Calculated properties

With r²SCAN, we obtain for a slab model of the (001) surface of Rh₂Ta (roughly 12 Å in thickness, outermost Rh sites occupied by Co) a density of states within about 0.2 eV of the Fermi level of 0.591 states/eV per atom. Calculations on a sheet of Mo4ReS8Se2 [Cm] (1 layer) with optB86b-vdW (remark: doubtful: the average over energy may be far from the value at the Fermi level itself, and can even change the other way) yield a density of states within about 0.2 eV of the Fermi level of 0.583 states/eV per atom. With r²SCAN, we obtain for a slab model of the (110) surface of InSr₄Zn (film thickness ~8 Å) a density of states within about 0.2 eV of the Fermi level of 0.851 states/eV per atom. Calculations on AlSb₂Sr₆(10-10) surface [P-62m] (thickness t = 22.4 Å) with r²SCAN yield a density of states within about 0.2 eV of the Fermi level of 0.575 states/eV per atom. With WC, we obtain for BiCaPd [F-43m] a density of states within about 0.2 eV of the Fermi level of 0.719 states/eV per atom and a mean Fermi velocity of 4.658 10⁵ m/s. Calculations on the (110) surface of W4Mo3 [C2/m] (8.6 Å film) with GGA-PBEsol yield a density of states within about 0.2 eV of the Fermi level of 0.886 states/eV per atom. With rVV10, we obtain for Co₃Hf₂Zr(110) surface [P4/mmm] (thickness t = 8.8 Å) a density of states within about 0.2 eV of the Fermi level of 0.733 states/eV per atom and a spin polarisation near the Fermi level of -0.33 %. Calculations on Mg2HfGa5 [I4/mmm] with HSE yield a density of states within about 0.2 eV of the Fermi level of 0.272 states/eV per atom. With HSE, we obtain for EuPPd [P6₃/mmc] a density of states within about 0.2 eV of the Fermi level of 0.617 states/eV per atom, a spin polarisation near the Fermi level of 66.64 % and a largest spin moment on one atom of 6.854 μB. With GGA-PBEsol, we obtain for Mn₅Nb₄V(101) surface [P4/mmm] (thickness t = 8.8 Å) a density of states within about 0.2 eV of the Fermi level of 0.975 states/eV per atom. Calculations on Au₃Bi₂In₂(001) surface [C2/m] (thickness t = 11.5 Å) with r²SCAN yield a density of states within about 0.2 eV of the Fermi level of 0.331 states/eV per atom. Calculations on Hf4Se [I-42d] with BEEF-vdW yield a density of states within about 0.2 eV of the Fermi level of 0.352 states/eV per atom. Calculations on a two-dimensional crystal of Cl₂O₂Os [I4/mmm] (1 ML) with r²SCAN+D3(BJ)-ATM (remark: doubtful) yield a density of states within about 0.2 eV of the Fermi level of 0.601 states/eV per atom, a spin polarisation near the Fermi level of -47.48 % and a largest spin moment on one atom of 0.428 μB. With HSE, we obtain for In₃Yb(111) surface [Pm-3m] (thickness t = 13.2 Å) a density of states within about 0.2 eV of the Fermi level of 0.494 states/eV per atom. With GGA-PBEsol, we obtain for a (10-10) film of MgY3N (about 8 Å thick ({211} on the underlying cubic axes)) a density of states within about 0.2 eV of the Fermi level of 0.979 states/eV per atom. With GGA-PBEsol, we obtain for Co₂Ge₂Pd(101) surface [P4/mbm] (thickness t = 8.8 Å) a density of states within about 0.2 eV of the Fermi level of 0.791 states/eV per atom, a spin polarisation near the Fermi level of -19.55 % and a largest spin moment on one atom of 1.169 μB. Calculations on S₃SnTeW(110) surface [Imm2] (thickness t = 10.5 Å) with WC yield a density of states within about 0.2 eV of the Fermi level of 0.232 states/eV per atom. With r²SCAN, we obtain for Ga₂IrLa₅(010) surface [Pbam] (thickness t = 6.0 Å) a density of states within about 0.2 eV of the Fermi level of 0.959 states/eV per atom. Calculations on O₄TaW(100) surface [Pmn2₁] (thickness t = 8.3 Å) with r²SCAN yield a density of states within about 0.2 eV of the Fermi level of 0.226 states/eV per atom. Calculations on the (10-10) surface of Sc4IrCu2Zn [R-3m] (5.3 Å film) with r²SCAN yield a density of states within about 0.2 eV of the Fermi level of 0.819 states/eV per atom. Calculations on NbNi₂ [I4/mmm] with MS1 yield a density of states within about 0.2 eV of the Fermi level of 0.491 states/eV per atom and a mean Fermi velocity of 3.887 10⁵ m/s. Calculations on the (100) surface of Ti3In [Pmmn] (11.8 Å film) with GGA-PBEsol yield a density of states within about 0.2 eV of the Fermi level of 1.238 states/eV per atom. With r²SCAN+rVV10, we obtain for MoNiRu₂(100) surface [Imm2] (thickness t = 6.8 Å) a density of states within about 0.2 eV of the Fermi level of 1.332 states/eV per atom. With HSE, we obtain for Mg₄Rh₅Zn(110) surface [P4/mmm] (thickness t = 6.5 Å) (remark: doubtful) a density of states within about 0.2 eV of the Fermi level of 0.616 states/eV per atom. With r²SCAN, we obtain for Ru₂Ta(101) surface [I4₁/amd] (thickness t = 7.6 Å) a density of states within about 0.2 eV of the Fermi level of 0.999 states/eV per atom. Calculations on the (010) surface of VWMo2Si8 [Cmm2] (3.9 Å film) with HISS+SOC yield a density of states within about 0.2 eV of the Fermi level of 0.599 states/eV per atom. Calculations on the (010) surface of Ti4TaRu [C2/m] (8.9 Å film) with GGA-PBEsol yield a density of states within about 0.2 eV of the Fermi level of 1.316 states/eV per atom. Calculations on AuInSn [F-43m] with LDA yield a density of states within about 0.2 eV of the Fermi level of 0.338 states/eV per atom, a mean Fermi velocity of 10.95 10⁵ m/s, a shear modulus (Hill average) of 17.68 GPa, a Young's modulus (Hill average) of 49.59 GPa, an elastic constant C11 of 110.7 GPa and an elastic constant C12 of 72.11 GPa. Calculations on IrPd₂Zn₅(100) surface [I4/mmm] (thickness t = 9.7 Å) with HSE (remark: doubtful) yield a density of states within about 0.2 eV of the Fermi level of 0.303 states/eV per atom. Calculations on IrSi(100) surface [P2₁/c] (thickness t = 12.6 Å) with r²SCAN+rVV10 yield a density of states within about 0.2 eV of the Fermi level of 0.374 states/eV per atom. With HISS, we obtain for SnSi8C [R3m] (remark: doubtful) a density of states within about 0.2 eV of the Fermi level of 0.091 states/eV per atom. With LDA, we obtain for Nb₂S₆W [C2/m] (remark: doubtful) a density of states within about 0.2 eV of the Fermi level of 0.332 states/eV per atom.